First-principles data

r2SCAN+rVV10 gives orthorhombic BaSnS3 (space group No. 62) a highest phonon frequency of 340 cm-1, a highest longitudinal phonon frequency at gamma of 340 cm-1, a mean phonon frequency of 180 cm-1, a Debye temperature of the mean phonon frequency of 345 K, a widest phonon gap of 16 cm-1 and a zero point energy of 33.4 meV/atom.
r²SCAN predicts that monoclinic LaAs2P3 (space group No. 11) (remark: may be too low, without LO-TO splitting) has a highest phonon frequency of 469 cm-1.
r2SCAN+rVV10 gives Te3SeO8 (space group P-1) a highest phonon frequency of 823 cm-1, a highest longitudinal phonon frequency at gamma of 823 cm-1, a mean phonon frequency of 335 cm-1, a Debye temperature of the mean phonon frequency of 642 K, a widest phonon gap of 77 cm-1 and a zero point energy of 62.3 meV/atom.
r²SCAN predicts that Mg8ZnN6 (space group P63/mcm) (remark: has imaginary modes) has a highest phonon frequency of 718 cm-1 and a highest longitudinal phonon frequency at gamma of 718 cm-1.